| formula | symmetry | system | theory | thermopower at 900 K for a doping level of 1e+18 cm⁻³ [μV/K] | thermopower at 900 K for a doping level of 1e+19 cm⁻³ [μV/K] | thermopower at 900 K for a doping level of 1e+20 cm⁻³ [μV/K] | thermopower at 900 K for a doping level of 1e+21 cm⁻³ [μV/K] |
|---|---|---|---|---|---|---|---|
| BaGeS2 | P21/c | holes | r2SCAN + spin-orbit coupling | 704 | 506 | 310 | 133 |